YMg3Pd4 [P4/mmm]
functional: r²SCAN
Bader volume averaged over Y sites: 14.2 Å³
Bader volume averaged over Mg sites: 5.9 Å³
Bader volume averaged over Pd sites: 26.7 Å³